tetragonal CeGa6 in P4/nbm, no. 125 by r²SCAN => highest magnetic moment on any atom 1.00 μB, absolute spin polarisation at the Fermi level 0.0 %